Computed values

Calculations on rhombohedral InZr₂(PO₄)₃ (R-3c, No. 167) with DFT (r2SCAN) yield a hole effective mass mh* in the (001) plane of 20 m0 and a hole mass parallel to the c-axis of 6.3 m0.